Co2Cu3 (No. 166), under biaxial strain of +3% in the (0001) plane, other dimensions fixed by DFT-LDA -> net magnetization 0.60 Bohr magnetons per atom
B2 NiMn, ε_[111] = -3%, uniaxial by DFT (PBEsol) -> net magnetization 2.14 Bohr magnetons per atom
B20 MnSi (P213), +3% biaxial strain in the (111) plane by DFT-LDA -> net magnetization 0.69 Bohr magnetons per atom; vs experiment: unstrained MnSi (P213): saturation moment per atom = 0.2 μB (magnetization measurement)
Mn2AsCl (No. 99) by MS2 -> net magnetization 0.00 Bohr magnetons per atom
Fe5Co6Pt2Ni (No. 99), ε_[110] = +1.5%, uniaxial by DFT (PBEsol) -> net magnetization 1.80 Bohr magnetons per atom
tetragonal rutile vanadium dioxide by PW91 -> net magnetization 0.33 Bohr magnetons per atom
WV3O8 (No. 65) by HSEsol -> net magnetization 0.42 Bohr magnetons per atom
Mn2IrPd (P4/mmm), on the lattice of Mn2CoPd by revPBE -> net magnetization 2.08 Bohr magnetons per atom